Simulation summary

With r²SCAN+D4, we obtain for selenium monosulfide (SeS) (space group C2) (remark: doubtful) a mean electron effective mass of 0.71 m_e.

With GGA-PBEsol, we obtain for AlPb₂NbO₆ (space group Amm2) (remark: doubtful) a mean electron effective mass of 0.89 m_e.

Calculations on Pb₅ZnSe₆ (space group C2/m) (under uniaxial strain of +3% in the [001] direction) with vdW-DF2 yield a mean electron effective mass of 0.19 m_e.

Calculations on C5H5NSe3 (space group P-1) with rVV10 yield a mean electron effective mass of 0.80 m_e.

With r²SCAN, we obtain for aluminum titanate (Al₂TiO₅) (space group Pnnm) (at the lattice parameters of Al₂SiO₅) a mean electron effective mass of 2.12 m_e.

Calculations on C4H10Br2CuN10 (space group P-1) with rVV10 (remark: doubtful) yield a mean electron effective mass of 5.56 m_e.

With GGA-PBEsol, we obtain for K₂PdS₂ (space group Cmc2₁) a mean electron effective mass of 0.74 m_e.

Calculations on LaKF₄ (space group P4/mmm) with HSE yield a mean electron effective mass of 0.64 m_e.